Q: What does binary-encounter-Bethe (BEB) theory on Hartree-Fock orbitals with an ωB97M-V threshold give for gaseous TiCp(OMe)2 (name: (cyclopentadienyl)dimethoxotitanium) (remark: not checked against measurements; Hartree-Fock's electronic state may differ from DFT's)?
A: The total ionisation cross section σ_ion for 50 eV electrons is 21.6 Å², the total ionisation cross section σ_ion for 70 eV electrons is 23.1 Å², the total ionisation cross section σ_ion for 100 eV electrons is 22.7 Å², the total ionisation cross section σ_ion for 200 eV electrons is 18.4 Å², the total ionisation cross section σ_ion for 500 eV electrons is 11.0 Å² and the total ionisation cross section σ_ion for 1000 eV electrons is 6.73 Å².

Q: What does RPBE//r2SCAN+rVV10 give for the reaction SiH3* → SiH2* + H* (further dissociation; following SiH4 → SiH3* + H*; the grafted Si is bonded to three Ru of the surface) on clean (0001) surface of Ru (in-plane supercell area 1.01 nm²) (remark: not checked against measurements; other bonds change too)?
A: The energy barrier measured from the start of the path is 0.03 eV and the ΔE‡_rev is 0.12 eV.